With RPBE//rev-vdW-DF2, we obtain for the elementary step Rh(acac)(CO)2* → Rh(CH3C(O)CHC(CH2)O)(CO)2* + H* on CO-precovered Rh(211) (7.3 CO/nm²) (1.78 nm² cell, acac: acetylacetonate) (remark: the barrier may be too high, as the path starts above the reactants' lowest state; it binds differently on the clean surface) a ΔETS relative to the clean surface (gas-phase reference for both) of 3.22 eV.